r²SCAN+rVV10 predicts that Ta7BiP in Cm has a D_calc of 14.80 g/cm³, a formation energy ΔE_cp relative to the most competing phases of 24 meV per atom, a cohesion energy of 7.45 eV/atom and a density of states at the Fermi level of 0.52 per eV per atom.
r²SCAN gives BaCaMgTe3 in Cmcm a D_calc of 4.62 g/cm³ and a cohesion energy of 3.78 eV/atom.
r²SCAN gives Ti₂Pt₃Ag in Pma2 a D_calc of 13.80 g/cm³, a cohesion energy of 5.65 eV/atom and a density of states at the Fermi level of 0.371 per eV per atom.
r²SCAN gives Ta₂ON₂ in Pca2₁ a D_calc of 11.86 g/cm³, a formation energy ΔE_cp relative to the most competing phases of 43 meV per atom and a cohesion energy of 7.47 eV/atom.
r²SCAN gives Co₃RhSi₂ in P2₁/m (no spin) a D_calc of 8.42 g/cm³, a cohesion energy of 5.20 eV/atom and a density of states at the Fermi level of 0.893 per eV per atom.
r²SCAN+U predicts that FeSc3O6 in Ia-3 has a D_calc of 4.12 g/cm³ and a formation energy ΔE_cp relative to the most competing phases of 27 meV per atom.
r²SCAN gives Zr₄V₃CrAs₄ in Pm a D_calc of 7.17 g/cm³, a cohesion energy of 5.23 eV/atom and a density of states at the Fermi level of 0.246 per eV per atom.
r²SCAN gives NbMoMn₄InSn in P4/mmm a D_calc of 8.12 g/cm³, a formation energy ΔE_cp relative to the most competing phases of 60 meV per atom, a cohesion energy of 3.85 eV/atom and a density of states at the Fermi level of 0.49 per eV per atom.
r²SCAN predicts that LiZnTiF₇ in R3 has a D_calc of 2.37 g/cm³, a formation energy ΔE_cp relative to the most competing phases of 84 meV per atom and a cohesion energy of 4.59 eV/atom.
r²SCAN predicts that Ti₂Nb₃C in C2 has a D_calc of 6.88 g/cm³, a formation energy ΔE_cp relative to the most competing phases of 33 meV per atom, a cohesion energy of 6.39 eV/atom and a density of states at the Fermi level of 0.93 per eV per atom.
r²SCAN predicts that TiCr₂In in P4mm has a D_calc of 6.78 g/cm³, a formation energy ΔE_cp relative to the most competing phases of 78 meV per atom, a cohesion energy of 3.57 eV/atom and a density of states at the Fermi level of 0.29 per eV per atom.
r²SCAN gives RaMn₂N₂ in I4/m a D_calc of 5.99 g/cm³, a formation energy ΔE_cp relative to the most competing phases of 108 meV per atom, a cohesion energy of 4.00 eV/atom and a density of states at the Fermi level of 0.36 per eV per atom.